Within HSE06 on r2SCAN+rVV10 geometries, monolayer NbOBr₂ in the NbOI₂ structure (at -2% strain along the halogen-bridged axis with the other axis held, in a form with no polar shift, on the polar form's lattice) (remark: not checked against measurements) is found to have an E_rel (reference: polar structure) of 68.10 meV per 8-atom cell.